## Ag₄Br₅Na (C2/m, #12), (100) face, 6.0 Å slab
LDA results
remark: doubtful: it includes the strain energy of another functional's geometry
surface formation energy: 0.3 J/m^2

## Co (cobalt metal) (Fm3̄m, #225)
PBE results
net spin moment: 1.6 μB per atom
measured: saturation moment per atom 1.7 μB (close-packed cubic)

## B11 AgZr
LDA results
remark: doubtful: it includes the strain energy of another functional's geometry
formation enthalpy: -0.2 eV/atom

## MoTe₄V (P6̄m2, #187), neutral vanadium monovacancy (v_V), 24 atoms per supercell, pure elements as reference
rev-vdW-DF2 results
E_form: 2.0 eV

## antiperovskite Ca₃OPb, Pb-site Cd (Cd_Pb), substitution level 1/8
BLYP results
remark: doubtful
cell spin magnetic moment: 0.000 μ_B

## Nb₄P₄S₃Se (C2, #5)
PBEsol results
formation enthalpy: -0.9 eV/atom

## IrO₄Ti (Cmmm, #65), (010) face, 6.5 Å slab
revPBE results
remark: doubtful: it includes the strain energy of another functional's geometry
surface formation energy: 0.6 J/m^2

## CoGePtSi (P4mm, #99), (110) face, 9.3 Å slab
PET-OMat-S (machine-learned potential) results
surface formation energy: 0.7 J/m^2